DFT results

When the (0001) surface plane of CaIn2Bi2 [P6_3/mmc, #194] (t_film = 9.2 Å) is calculated with HISS (remark: doubtful: it includes the strain energy of another functional's geometry), the surface energy per unit area is 0.72 J m-2.